Calculated properties

When monoclinic C₇Y₄ [P2₁/c] is calculated with DFT-r2SCAN, the bulk elastic modulus is 121 GPa. We ran DFT-r2SCAN on tetragonal B₂Rh₅ZnZr₂ [P4/mbm] and found that its bulk elastic modulus is 221 GPa. When HgZn2S3 [Imm2] is calculated with r2SCAN+rVV10, the bulk elastic modulus is 74 GPa. When hexagonal FLaO₃Si [P-62c] is calculated with DFT-r2SCAN, the bulk elastic modulus is 113 GPa. We ran r2SCAN+rVV10 on orthorhombic MgN₄Ta₂ [Cmcm] and found that its bulk elastic modulus is 224 GPa. We ran DFT-r2SCAN on Ta6Nb3Ru [P21/m] and found that its bulk elastic modulus is 206 GPa. When triclinic CuMnO₃ [P-1] is calculated with DFT-r2SCAN, the bulk elastic modulus is 179 GPa. When rhombohedral Mg₄Ni₅Sb₄ [R3m] is calculated with DFT-r2SCAN, the bulk elastic modulus is 100 GPa. When orthorhombic N₃Sc₂Ti [Immm] is calculated with DFT-r2SCAN, the bulk elastic modulus is 239 GPa. When trigonal Mn₂Nb₂O₉Zn₂ [P-3c1] is calculated with DFT-r2SCAN, the bulk elastic modulus is 151 GPa. We ran DFT-r2SCAN on tetragonal Li₂NNi₂ [P4/mmm] and found that its bulk elastic modulus is 115 GPa. When orthorhombic Ca₂Ga₄La [Immm] is calculated with DFT-r2SCAN, the bulk elastic modulus is 51 GPa. We ran r2SCAN+rVV10 on tetragonal Ga₂S₄Zn [P-42m] and found that its bulk elastic modulus is 61 GPa. We ran DFT-r2SCAN on rhombohedral SeTe₂Y₄ [R-3m] and found that its bulk elastic modulus is 60 GPa. When monoclinic AlSi₃₁Ti₁₆ [C2] is calculated with DFT-r2SCAN, the bulk elastic modulus is 148 GPa. When monoclinic SbTe₂Y₃ [C2/m] is calculated with r2SCAN+rVV10, the bulk elastic modulus is 66 GPa. When trigonal MgO₆Ru₂ [P-31m] is calculated with DFT-r2SCAN, the bulk elastic modulus is 127 GPa. We ran DFT-r2SCAN on tetragonal AlCuS₄Zn₂ [I-42m] and found that its bulk elastic modulus is 83 GPa. We ran DFT-r2SCAN on tetragonal Ca₂CoOsSi₂ [P-4m2] and found that its bulk elastic modulus is 73 GPa. When hexagonal La₂NiSb₂ [P6₃/mmc] is calculated with DFT-PBEsol, the bulk elastic modulus is 76 GPa. When PrMo6S8 [R-3] is calculated with DFT-r2SCAN, the bulk elastic modulus is 91 GPa. When cubic Ca₆MoO₈ [Fm-3m] is calculated with DFT-r2SCAN, the bulk elastic modulus is 112 GPa. When orthorhombic NTi₄ [Pmna] is calculated with DFT-r2SCAN, the bulk elastic modulus is 147 GPa. When monoclinic AsMgS₃ [C2/m] is calculated with r2SCAN+rVV10, the bulk elastic modulus is 31 GPa.